compound & space group & system & method & remark & result \\
\hline
hexagonal Hf$_{2}$OsIn$_{3}$ & P6$_{3}$/mmc & - & PET-OMAD-S (machine-learned potential) & - & Hill shear modulus 59.25 GPa; polycrystalline Young's modulus (Hill) 155.5 GPa; elastic constant C$_{11}$ 196.9 GPa; elastic constant C$_{12}$ 117.3 GPa; elastic constant C$_{13}$ 94.07 GPa; elastic constant C$_{33}$ 237.4 GPa \\
orthorhombic SrCaCo$_{4}$Ga$_{4}$ & F222 & m/n superlattice, m = 1, n = 1 & r2SCANh & doubtful & theoretical electronic band gap 0.48 eV \\
tetragonal Nb$_{2}$CoIrSi$_{2}$ & P$\bar{4}$m2 & m/n superlattice, m = 1, n = 1 & DFT (r2SCAN) & - & atomic volume 16.0 A^3/atom \\
tetragonal LaWN$_{2}$ & P4/mmm & - & optB88-vdW & - & density of states within about 0.4 eV of the Fermi energy 0.324 states/eV per atom \\